First-principles data

The reaction GeH3SiH3(g) → GeH2SiH3* + H* (dissociative adsorption) at neighbouring atoms of two dimers in one row (bare Si and bare Si) on bare Si(001) slab with 2×1 surface periodicity (2.36 nm² cell) was studied in r2SCAN+rVV10, where its d_Ge–Si (newly formed bond, final state) equals 2.38 angstrom and its d_H–Si (newly formed bond, final state) equals 1.50 angstrom.